DFT results

Compound & Symmetry & Functional & Result & experiment \\
\hline
tetragonal WO3 & P4/nmm, tetragonal & a calculation of effective masses (r²SCAN on HSE06's structure, without spin-orbit coupling) & ⟨mh*⟩ (r²SCAN) 1.59 mₑ; conduction-band density of states effective mass 1.52 mₑ; smallest principal value of the conduction-band effective mass tensor 0.19 mₑ; vertical energy gap from the conduction band edge to the next band up 1.15 eV; density of states effective mass of holes mdh 4.64 mₑ; hole effective mass in the lightest direction 1.06 mₑ & WO3 (P21/c): electron mass = 0.9 m_e (298 K, approximate value) \\
Lu2PI & R-3m & r2SCAN & heat of formation -1.3 eV atom⁻¹ & - \\